According to RPBE on rescaled PBEsol geometries, the [1-210] step (for a miscut toward (10-10)) on the (10-11) surface of Co (P63/mmc) (vicinal surface: (20-21), unreconstructed, step height: one layer, terrace width: 8.0 Å, terrace termination: short d12, edge termination: 2nd lowest PBEsol energy, min. CN: 6 (Co)) (remark: the same calculation in r2SCAN+rVV10 missed its lab check; depends on the convention for the terraces' area, here their perpendicular projection) has a step energy per repeat unit along the edge of 383 meV and a ledge energy per unit length of 152.3 meV/Å.